Formula  Symmetry  Method  Density of states within about 0.2 eV of the Fermi level [states/eV per atom]  Mean Fermi velocity [10⁵ m/s]
tetragonal Y₂AuCu  P4/mmm  N12  0.607  5.222
Sc2NO  R-3m  LDA  0.261  6.975